DFT results

Within r2SCAN, F on O's site in amorphous In-Zn oxide (In:Zn = 1:2) (at an O site originally bonded to Zn at 1.88 Å, In at 2.03 Å, In at 2.05 Å) (remark: a learned potential made the glass; not checked against measurements; one site in one model) is found to have a Fermi level, counted upwards from the conduction band minimum, at which the ion takes two electrons and parts into a neutral O vacancy and a distant ion (charge +1) of 0.54 eV.
Within HSE06 (relaxed in HSE06), one F atom replacing one O atom in amorphous In-Ga-Zn oxide (In:Ga:Zn atomic ratio 3:1:1) (O site originally coordinated by two Zn at 2.00 and 2.06 Å and two In at 2.12 and 2.21 Å) (remark: a learned potential made the glass; not checked against measurements; one site in one model) is found to have a Fermi level, counted upwards from the conduction band minimum, at which the ion takes two electrons and parts into a neutral O vacancy and a distant ion (charge +1) of 0.82 eV.
F_O in a-InGaZnO4 (O site with bonds of 1.85 Å to Ga, 2.05 Å to Zn, and 2.16 and 2.55 Å to In before substitution) was studied in HISS (remark: a learned potential made the glass; not checked against measurements; one site in one model), where its Fermi level, counted upwards from the conduction band minimum, at which the ion takes two electrons and parts into a neutral O vacancy and a distant ion (charge +1) equals 0.36 eV.
Within HSE06 (relaxed in HSE06), O-site F in amorphous In-Ga mixed oxide ([In]:[Ga] = 1:2) (O site originally coordinated by three Ga at 1.90, 1.90 and 1.97 Å and one In at 2.54 Å) (remark: a learned potential made the glass; not checked against measurements; one site in one model) is found to have a Fermi level, counted upwards from the conduction band minimum, at which the ion takes two electrons and parts into a neutral O vacancy and a distant ion (charge +1) of 0.42 eV.